Computed values

rhombohedral Ag₄GeP₁₀ in R3m, No. 160 was studied in r2SCAN, where its ħω_p equals 1.47 eV, its Fermi-surface rms average of v_F equals 5.22 ×10⁵ m/s, its λ × ρ_0 equals 126 ×10⁻¹⁶ Ω m², its lowest plasma frequency ω_p equals 1.29 eV, its ħω_p (max) equals 1.55 eV and its ρλ product along the best axis equals 111 ×10⁻¹⁶ Ω m².
hexagonal AgHfSi in P6̄m2, No. 187 was studied in r2SCAN, where its unscreened intraband plasma energy equals 2.94 eV, its lowest of the three principal unscreened plasma energies equals 2.59 eV, its lowest plasmon energy equals 15.29 eV, its solar absorptivity of the opaque material equals 46 %, its light transmittance τ_v of a 10 nm layer equals 22 % and its hyperbolic bandwidth equals 0.00 eV.